Computed values

PBEsol run on AgBeO4V in I-4, neutral Ag-site vacancy (v_Ag), 35-atom supercell, referenced to the pure elements finished: defect formation energy = 0.71 eV
HSE06 run on Cl6LiRb2Ti in P-3m1, neutral Rb-site vacancy (V_Rb), 30-atom supercell, referenced to the pure elements (remark: doubtful: it includes the strain energy of another functional's geometry) finished: defect formation energy = 4.00 eV
PBEsol run on Ga3AlN4 in Pmm2, neutral Ga-on-Al antisite, 32-atom cell, from the pure elements finished: defect formation energy = 1.74 eV
rVV10 run on CoS2O6F2 in P-3, neutral S interstitial, 33-atom cell, from the pure elements finished: defect formation energy = 1.71 eV
PET-OMat-S (machine-learned potential) run on CuGa2Ti6 in P-62m, neutral Ti-site vacancy (V_Ti) (12-fold site), 27-atom supercell, referenced to the pure elements finished: defect formation energy = 1.95 eV
r2SCAN run on MoTa5 in P4/mmm, neutral C at an interstitial site (C_i), 24-atom supercell, Mo-rich conditions finished: defect formation energy = -1.10 eV
rVV10 run on PtSTe in C2/m, neutral antisite S on the Pt sublattice (S_Pt), 36-atom supercell, referenced to the pure elements finished: defect formation energy = 1.69 eV
AM05 run on ordered CuIn0.5Al0.5O2 in Pmma, neutral Al-site vacancy (V_Al), 32-atom supercell, referenced to the pure elements (remark: doubtful: it includes the strain energy of another functional's geometry) finished: defect formation energy = 9.65 eV
r2SCAN+rVV10 run on NbMo3S3Se5 in Cm, neutral Se vacancy (site 5 of 5), 24-atom cell, from the pure elements finished: defect formation energy = 3.17 eV
PBEsol run on CdS in R3m, neutral S-site vacancy (V_S) (site 4 of 4), 32-atom supercell, Cd-rich conditions finished: defect formation energy = 1.48 eV
PBEsol run on VCoPt14 in P4/mmm, neutral Pt vacancy (site 2 of 5), 32-atom cell, from the pure elements finished: defect formation energy = 1.03 eV
MACE-MPA-0 (machine-learned potential) run on Hf3N5TiV in R3m, neutral antisite vanadium on the Ti sublattice, 40-atom supercell, referenced to the pure elements finished: defect formation energy = 1.40 eV